Calculations on HfCl4 adsorbed on a full inhibitor layer of ethanol (bound by EtOH → C2H5O* + ½ H2; 6.7 per nm²) on pristine W(110) (1.48 nm² cell, gas at 10 Pa) with transition-state theory on optB88-vdW//r²SCAN+rVV10 (remark: not checked against measurements; with estimated vibrations) yield a common logarithm of the fraction of sites occupied by the intact molecule at equilibrium at 250 °C, disregarding reactions of -8.2.
With transition-state theory on optB88-vdW//r²SCAN+rVV10, we obtain for diethylzinc adsorbed on a full inhibitor layer of (dimethylamino)trimethylsilane (bound by SiMe3(NMe2) + H* → SiC3H9* + C2H7N; 2.8 per nm²) on a-SiO₂ slab with 4.1 surface OH per nm² (1.45 nm² cell, gas at 10 Pa) (remark: not checked against measurements; one patch of a glass that a learned potential made; the slab has a lower form; with estimated vibrations) a common logarithm of the fraction of sites occupied by the intact molecule at equilibrium at 250 °C, disregarding reactions of -7.0.
With transition-state theory on r²SCAN+rVV10, we obtain for HfI4 adsorbed on a full inhibitor layer of bis(dimethylamino)dimethylsilane (bound by SiMe2(NMe2)2 → SiC6H17N2* + ½ H2; 1.9 per nm²) on pristine Ru(0001) (1.57 nm² cell, gas at 10 Pa) (remark: not checked against measurements; it binds more strongly between the inhibitors; with estimated vibrations) a common logarithm of the fraction of sites occupied by the intact molecule at equilibrium at 250 °C, disregarding reactions of -10.1.
With transition-state theory on ωB97M-V//r²SCAN+rVV10, we obtain for (ethylcyclopentadienyl)(pyrrolyl)ruthenium adsorbed on a full inhibitor layer of acetic acid (bound by AcOH + NH2* → C2H3O2* + NH3; 4.3 per nm²) on amorphous Si₃N₄ film surface with NH₂ and NH site densities of 4.3 and 4.3 nm⁻², respectively (1.16 nm² cell, gas at 10 Pa) (remark: not checked against measurements; one patch of a glass that a learned potential made; the slab has a lower form; with estimated vibrations) a common logarithm of the fraction of sites occupied by the intact molecule at equilibrium at 250 °C, disregarding reactions of -5.4.
Calculations on tetrakis(dimethylamido)molybdenum adsorbed on amorphous Al2O3 with 7.2 OH per nm² (1.11 nm² cell, gas at 10 Pa) with transition-state theory on rev-vdW-DF2//r²SCAN+rVV10 (remark: not checked against measurements; a lower, reacted state exists; a structure isn't fully relaxed; one patch of a glass that a learned potential made; the slab has a lower form) yield a common logarithm of the fraction of sites occupied by the intact molecule at equilibrium at 250 °C, disregarding reactions of -8.2.
With transition-state theory on rev-vdW-DF2//r²SCAN+rVV10, we obtain for MoO2Cl2 adsorbed on a-InGaZnO₄ slab with 6.9 surface OH per nm² (1.16 nm² cell, gas at 10 Pa) (remark: not checked against measurements; one patch of a glass that a learned potential made; the adsorbed molecule has a nearly broken bond; the slab has a lower form) a common logarithm of the fraction of sites occupied by the intact molecule at equilibrium at 250 °C, disregarding reactions of -0.7.
With transition-state theory on optB88-vdW//r²SCAN+rVV10, we obtain for RuO4 adsorbed on a full inhibitor layer of methanesulfonic acid (bound by MeSO3H → CH3SO3* + ½ H2; 5.4 per nm²) on pristine Cu(111) (1.48 nm² cell, gas at 10 Pa) (remark: not checked against measurements; the adsorbed precursor has a lower state, perhaps behind a barrier; the adsorbed precursor is ionized, so this holds only at about one per cell; the inhibitors move aside, over an unknown barrier; the reference layer relaxed to a lower form; with estimated vibrations) a common logarithm of the fraction of sites occupied by the intact molecule at equilibrium at 250 °C, disregarding reactions of -5.3.
With transition-state theory on optB88-vdW//r²SCAN+rVV10, we obtain for bis(ethylcyclopentadienyl)ruthenium adsorbed on a full inhibitor layer of 3-hexyne (bound by hexyne → C6H9* + ½ H2; 3.4 per nm²) on pristine Co(0001) (1.47 nm² cell, gas at 10 Pa) (remark: not checked against measurements; with estimated vibrations) a common logarithm of the fraction of sites occupied by the intact molecule at equilibrium at 250 °C, disregarding reactions of -6.5.
Calculations on SiH3(NSi2H6) adsorbed on pristine TiN(100) (1.16 nm² cell, gas at 10 Pa) with transition-state theory on rev-vdW-DF2//r²SCAN+rVV10 (remark: not checked against measurements) yield a common logarithm of the fraction of sites occupied by the intact molecule at equilibrium at 250 °C, disregarding reactions of -2.0.
Calculations on dicarbonyl(methylcyclopentadienyl)(nitrosyl)molybdenum adsorbed on a full inhibitor layer of acetic acid (bound by AcOH → C2H3O* + O* + ½ H2; 3.9 per nm²) on pristine Mo(110) (1.54 nm² cell, gas at 10 Pa) with transition-state theory on optB88-vdW//r²SCAN+rVV10 (remark: not checked against measurements; with estimated vibrations) yield a common logarithm of the fraction of sites occupied by the intact molecule at equilibrium at 250 °C, disregarding reactions of -6.2.
Calculations on tetrakis(dimethylamido)hafnium adsorbed on amorphous Ta2O5 with 4.7 OH per nm² (1.27 nm² cell, gas at 10 Pa) with transition-state theory on rev-vdW-DF2//r²SCAN+rVV10 (remark: not checked against measurements; one patch of a glass that a learned potential made; the slab has a lower form) yield a common logarithm of the fraction of sites occupied by the intact molecule at equilibrium at 250 °C, disregarding reactions of -2.6.
Calculations on Ge2H6 adsorbed on H-terminated Si₀.₅Ge₀.₅(100)-(2×1) (one H per dimer atom) (1.22 nm² cell, gas at 10 Pa) with transition-state theory on optB88-vdW//r²SCAN+rVV10 (remark: not checked against measurements; one random arrangement of the alloy) yield a common logarithm of the fraction of sites occupied by the intact molecule at equilibrium at 250 °C, disregarding reactions of -8.1.
With transition-state theory on rev-vdW-DF2//r²SCAN+rVV10, we obtain for acetic acid adsorbed on bare TiSi₂ (C54) (001) (1.57 nm² cell, gas at 10 Pa) (remark: not checked against measurements; includes a rearrangement of the surface; the slab has a lower form) a common logarithm of the fraction of sites occupied by the intact molecule at equilibrium at 250 °C, disregarding reactions of 0.0.
With transition-state theory on HSE06-D3(BJ)//r²SCAN+rVV10, we obtain for butanethiol adsorbed on m-HfO₂(1̄11) with surface chlorine in both bridging (6.9 nm⁻²) and terminal (2.3 nm⁻²) positions (1.31 nm² cell, gas at 10 Pa) (remark: not checked against measurements; includes the strain of a crowded layer) a common logarithm of the fraction of sites occupied by the intact molecule at equilibrium at 250 °C, disregarding reactions of -7.3.